Computed values

MgAgAs (P4/nmm)
functional: DFT-HSE06
density of electronic states g(E) within roughly 0.2 eV on either side of the Fermi level: 0.030 states/eV per atom
arithmetic mean of the Voigt and Reuss shear moduli: 30.93 GPa
Hill-averaged Young's modulus: 81.38 GPa
C11: 122.3 GPa
C12: 34.26 GPa
C13: 59.05 GPa

Mg5Y (#65)
functional: revTPSS
density of electronic states g(E) within roughly 0.2 eV on either side of the Fermi level: 0.588 states/eV per atom

CSi6Sn3 (#44), (001)-plane biaxial strain: +1%
functional: rev-vdW-DF2
density of electronic states g(E) within roughly 0.2 eV on either side of the Fermi level: 0.137 states/eV per atom
elastic strain energy: 1.871 meV atom⁻¹
mean in-plane stress (negative in compression): 1.264 GPa

Au2BaSn2 (#139), [110]–[001] shear strain: +1.5%
functional: DFT-HSE06
density of electronic states g(E) within roughly 0.2 eV on either side of the Fermi level: 0.386 states/eV per atom
elastic strain energy: 0.502 meV atom⁻¹
shear stress σs: 0.426 GPa

NRuW (#74)
functional: DFT-r2SCAN
density of electronic states g(E) within roughly 0.2 eV on either side of the Fermi level: 0.557 states/eV per atom
orientationally averaged unscreened plasma frequency: 3.872 eV
direction-averaged resistivity scaling figure of merit (ρ0λ): 12.15 10⁻¹⁶ Ω m²

Hf2Se3TaTe3 (#156)
functional: optB88-vdW
density of electronic states g(E) within roughly 0.2 eV on either side of the Fermi level: 0.427 states/eV per atom

GeSiSn2 (#25), under 2 GPa
functional: DFT-r2SCAN
density of electronic states g(E) within roughly 0.2 eV on either side of the Fermi level: 0.030 states/eV per atom

IrPtW2 (#139)
functional: SCAN
density of electronic states g(E) within roughly 0.2 eV on either side of the Fermi level: 0.518 states/eV per atom
average Fermi velocity: 5.661 10⁵ m/s

Ir3Ru (#65)
functional: HSE12
density of electronic states g(E) within roughly 0.2 eV on either side of the Fermi level: 0.633 states/eV per atom
average Fermi velocity: 8.510 10⁵ m/s

Hf4PdZn (#65)
functional: DFT-r2SCAN
density of electronic states g(E) within roughly 0.2 eV on either side of the Fermi level: 0.412 states/eV per atom

BPPt4 (#123)
functional: DFT (LDA)
density of electronic states g(E) within roughly 0.2 eV on either side of the Fermi level: 0.272 states/eV per atom

1T-Se2Ta, uniaxially strained by -1% along [1-100]
functional: rVV10
density of electronic states g(E) within roughly 0.2 eV on either side of the Fermi level: 0.544 states/eV per atom
average Fermi velocity: 5.017 10⁵ m/s
elastic strain energy: 0.828 meV atom⁻¹
uniaxial stress (tension positive): -1.199 GPa